| compound | symmetry | case | functional | frequency below which heat is carried in 100 nm grains (50%) [cm-1] | frequency below which heat is carried in 100 nm grains (90%) [cm-1] |
|---|---|---|---|---|---|
| VO2 | I4/m | at 300 K | r2SCAN+U | 114 | 272 |
| Sm3(BO3)S3 | P-1 | at 600 K | DFT-r2SCAN | 53 | 133 |
| CN | Pnnm | at 300 K | DFT-r2SCAN | 427 | 739 |
| Ge2TeSe | R3m | at 600 K | r2SCAN+rVV10 | 54 | 88 |
| LaNiTeO6 | C2 | at 300 K | r2SCAN+U | 77 | 270 |
| InS | P6_3/mmc, no. 194 | at 300 K | r2SCAN+rVV10 | 62 | 99 |
| LiPdAlF6 | P-31c, no. 163 | at 300 K | DFT-r2SCAN | 79 | 152 |
| MgBeS2 | I-42d | at 300 K | DFT-r2SCAN | 115 | 263 |
| NaYO2 | C2/c, no. 15 | at 600 K | DFT-r2SCAN | 79 | 263 |
| RhPTe | Pbca, no. 61 | at 300 K | DFT-r2SCAN | 89 | 145 |
| Ca2Mn2O2SeS | Cm, no. 8 | at 300 K | DFT-r2SCAN | 67 | 181 |
| Ni2O(SO4) | C2/m | at 300 K | r2SCAN+U | 66 | 321 |
| MgS | R3m | at 600 K | DFT-r2SCAN | 116 | 218 |
| BaVN2 | Cmce, no. 64 | at 300 K | DFT-r2SCAN | 84 | 350 |
| Ba2HfTe2S2 | I4/mmm, no. 139 | at 300 K | r2SCAN+rVV10 | 57 | 148 |
| clinopyroxene NaFeGe2O6 | - | at 600 K | r2SCAN+U | 75 | 336 |
| CsDyCdSe3 | Cmcm, no. 63 | at 300 K | r2SCAN+rVV10 | 44 | 126 |
| Gd11Y5O24 | C2, no. 5 | at 600 K | DFT-r2SCAN | 58 | 117 |
| Heusler Ru2TiSn | - | at 600 K | DFT-r2SCAN | 131 | 224 |
| K3LuSb2 | Ibam, no. 72 | at 300 K | r2SCAN+rVV10 | 28 | 95 |
| TiSe3 | P21/m | at 300 K | r2SCAN+rVV10 | 68 | 116 |
| BaSm2PdO5 | P4/mbm, no. 127 | at 600 K | DFT-r2SCAN | 75 | 380 |
| PbCuP2O7 | P2_1/c, no. 14 | at 600 K | DFT-r2SCAN | 45 | 354 |
| MgHgS2 | R3m | at 300 K | DFT-r2SCAN | 108 | 157 |
| BSeF | R3m | at 300 K | r2SCAN+rVV10 | 90 | 175 |
| SrNiC2 | Amm2 | at 600 K | DFT-r2SCAN | 106 | 239 |
| CsMgCl3 | P63/mmc | at 300 K | r2SCAN+rVV10 | 113 | 262 |
| NiSeO3 | Pnma | at 600 K | r2SCAN+U | 92 | 258 |
| NiCrO4·H2O | C2/c | at 300 K | r2SCAN+U | 76 | 197 |
| CaNbSi2O7 | C2, no. 5 | at 600 K | DFT-r2SCAN | 115 | 480 |
| Sc5Ge4 | Pnma, no. 62 | at 600 K | DFT-r2SCAN | 62 | 145 |
| Hf2N2S | P63/mmc | at 600 K | DFT-r2SCAN | 99 | 230 |